{"formula": "clean α-Al₂O₃(0001) surface", "case": "ordered monolayer of the phosphonic acid C12H11O3P (R-PO(OH)2 → RPO3H* + H*, R = biphenyl-4-yl, H* on a surface anion), grafting density 2.56 molecules/nm², 1 per simulation cell", "xc": "BEEF-vdW on rev-vdW-DF2 geometries", "remark": "this kind of calculation missed its lab check; such changes were mostly too negative; protons moved, so the layer isn't quite the equation's product; includes a rearrangement of the surface", "vacuum level shift ΔE_vac on coating, excluding band bending [eV]": -0.55}
{"formula": "bare Cu(100)", "case": "ordered monolayer of the alkyne C10H18 (R-C≡CH → RCC* + ½ H2, R = octyl), 4.51 molecules per nm², 2 per cell", "xc": "r²SCAN+rVV10 on rev-vdW-DF2 geometries", "remark": "this kind of calculation missed its lab check; such changes were mostly too negative", "overlayer-induced change in work function ΔW [eV]": -1.80}
{"formula": "clean ruthenium (0001) surface", "case": "ordered monolayer of the thiol C2H6S (R-SH → RS* + ½ H2, R = ethyl), grafting density 3.97 molecules/nm², 1 per simulation cell", "xc": "rev-vdW-DF2", "remark": "this kind of calculation missed its lab check; such changes were mostly too negative", "overlayer-induced change in work function ΔW [eV]": -2.26}
{"formula": "clean TiO₂ anatase (101)", "case": "ordered monolayer of the thiol C2H6S (R-SH → RS* + H*, R = ethyl, H* on a surface anion), grafting density 2.58 molecules/nm², 1 per simulation cell", "xc": "rev-vdW-DF2", "remark": "this kind of calculation missed its lab check; such changes were mostly too negative; protons moved, so the layer isn't quite the equation's product", "vacuum level shift ΔE_vac on coating, excluding band bending [eV]": -1.32}
{"formula": "WO₃(001) (monoclinic, clean surface)", "case": "ordered monolayer of the amine C12H27N (R-NH2 → RNH2*, R = dodecyl), grafting density 1.84 molecules/nm², 1 per simulation cell", "xc": "BEEF-vdW on rev-vdW-DF2 geometries", "remark": "this kind of calculation missed its lab check; such changes were mostly too negative", "vacuum level shift ΔE_vac on coating, excluding band bending [eV]": -1.26}
{"formula": "bare TiN(100)", "case": "ordered monolayer of the alkyne C6H10 (R-C≡CH → RCC* + ½ H2, R = butyl), 3.74 molecules per nm², 1 per cell", "xc": "BEEF-vdW on rev-vdW-DF2 geometries", "remark": "this kind of calculation missed its lab check; such changes were mostly too negative", "overlayer-induced change in work function ΔW [eV]": 0.60}
{"formula": "clean molybdenum (110) surface", "case": "ordered monolayer of the sulfonic acid C8H18O3S (R-SO3H → RSO3* + ½ H2, R = octyl), grafting density 3.58 molecules/nm², 1 per simulation cell", "xc": "optB88-vdW on rev-vdW-DF2 geometries", "remark": "this kind of calculation missed its lab check; such changes were mostly too negative; noisy by about 0.05 eV", "overlayer-induced change in work function ΔW [eV]": -2.71}
{"formula": "HfO₂(001) (monoclinic, clean surface)", "case": "ordered monolayer of the carboxylic acid C13H26O2 (R-COOH → RCOO* + H*, R = dodecyl, H* on a surface anion), grafting density 3.79 molecules/nm², 1 per simulation cell", "xc": "optB88-vdW on rev-vdW-DF2 geometries", "remark": "this kind of calculation missed its lab check; such changes were mostly too negative; includes a rearrangement of the surface", "vacuum level shift ΔE_vac on coating, excluding band bending [eV]": -1.82}
{"formula": "clean tungsten (110) surface", "case": "ordered monolayer of the carboxylic acid C11H5F17O2 (R-COOH → RCOO* + ½ H2, R = 1H,1H,2H,2H-perfluorodecyl), grafting density 2.36 molecules/nm², 1 per simulation cell", "xc": "BEEF-vdW on rev-vdW-DF2 geometries", "remark": "this kind of calculation missed its lab check; such changes were mostly too negative", "overlayer-induced change in work function ΔW [eV]": -1.30}
{"formula": "ZrO₂(1̄11) (monoclinic, clean surface)", "case": "ordered monolayer of the thiol C11H24S (R-SH → RS* + H*, R = undecyl, H* on a surface anion), grafting density 4.51 molecules/nm², 2 per simulation cell", "xc": "rev-vdW-DF2", "remark": "this kind of calculation missed its lab check; such changes were mostly too negative; protons moved, so the layer isn't quite the equation's product", "vacuum level shift ΔE_vac on coating, excluding band bending [eV]": -0.67}
{"formula": "clean (111) facet of Cu₂O", "case": "ordered monolayer of the sulfonic acid C10H5F17O3S (R-SO3H → RSO3* + H*, R = 1H,1H,2H,2H-perfluorodecyl, H* on a surface anion), grafting density 1.61 molecules/nm², 1 per simulation cell", "xc": "optB88-vdW on rev-vdW-DF2 geometries", "remark": "this kind of calculation missed its lab check; such changes were mostly too negative; a non-stoichiometric surface may be more stable; includes a rearrangement of the surface", "vacuum level shift ΔE_vac on coating, excluding band bending [eV]": 0.20}